Simulation summary

r2SCAN+rVV10 gives a freestanding Hf0.5Zr0.5O2 membrane with (001) faces and 6 cation layers, derived from the monoclinic P21/c polymorph (Hf and Zr in alternate planes, 2×1 cell, bare, doped with 1 Ce for Hf per 53 Å² cell, dopants in the outermost cation layer at the face with the lower vacuum level before doping) (remark: this method missed its lab check) a Ce segregation energy relative to the film centre, negative when favourable of -0.984 eV per Ce.